a-InGaZnO4 cooled at a rate of 270 × 10¹² K/s, O atom (bonded to 1 In and 2 Ga; 1.98 Å from the defect) at interstitial H (charge -1; as a hydroxyl; nearest metals In at 2.6 Å, In at 2.7 Å, Ga at 2.8 Å, In at 2.8 Å and In at 3.0 Å) | HSE06 on r²SCAN geometries (remark: such values missed their lab check; a learned potential made the glass; metals trap two of the electrons, and in HSE06 such forms are almost never as stable as charge +1; includes a lasting rearrangement of the glass; the sign means little, as η is near 1) | ¹⁷O quadrupolar coupling constant C_Q: 4.29 MHz